PBEsol run on Pt₄Fe₂MoCu in P4/mmm, +0.75% biaxial strain in the (001) plane finished: lattice constant a = 2.737 Å, lattice constant c = 14.78 Å, density = 15.78 g/cm³, mean distance to the nearest neighbour = 2.650 Å, shortest distance from Mo to its first shell of neighbours = 2.737 Å, longest distance from Mo to its first shell of neighbours = 2.757 Å